Computed values

According to rev-vdW-DF2, the band of the O-H stretch of weakly hydrogen-bonded OH bonded to Si (2 modes per cell) at the reacting site before the step O-H* + SiMe2(NMe2)2 → O-SiMe2(NMe2)* + HNMe2 on α-cristobalite SiO2(101) with 4.9 single silanols per nm² (1.6 nm² cell) (remark: such values missed their lab check in r2SCAN+rVV10) has a harmonic freq. (intensity-weighted avg.) of 3539 cm-1.